DFT results

[PBEsol] Ta2VN3 (P63/mmc, hexagonal) (remark: without LO-TO splitting): highest-frequency Γ mode without LO–TO splitting = 575 cm-1
[HSE06] Rh3PtAl4 (Pmmm, orthorhombic) (remark: without LO-TO splitting): highest-frequency Γ mode without LO–TO splitting = 337 cm-1